[r²SCAN] NbMnIr2 (No. 123): Nb 4d partial density of states at the Fermi level per eV per Nb atom = 0.80, Mn 3d partial density of states at the Fermi level per eV per Mn atom = 0.84, Ir 5d partial density of states at the Fermi level per eV per Ir atom = 0.40
[r²SCAN] LaRuIrP2 (No. 119): La 5d partial density of states at the Fermi level per eV per La atom = 0.50, La 4f partial density of states at the Fermi level per eV per La atom = 0.12, Ru 4d partial density of states at the Fermi level per eV per Ru atom = 0.32, Ir 5d partial density of states at the Fermi level per eV per Ir atom = 0.20, P 3p partial density of states at the Fermi level per eV per P atom = 0.16